Ti(OMe)4 adsorbed on bare C54-TiSi2(001), adsorbed as the whole molecule, 0.64 per square nanometre by r2SCAN+rVV10 (remark: the thin slab distorts; the surface is metastable, as it has a lower form; a bond of the surface opens) → closest bonding distance of adsorbate Ti to surface Si 2.51 Å, closest bonding distance of adsorbate O to surface Ti 1.96 Å, largest-magnitude change in Ti-O bond length on adsorption (signed) 0.296 Å, largest-magnitude change in C-O bond length on adsorption (signed) 0.032 Å